Task: estimate the r2SCAN-L result for NbSi2 [Cmcm].
Answer: D(E) averaged from about 0.2 eV below to about 0.2 eV above EF 0.408 states/eV per atom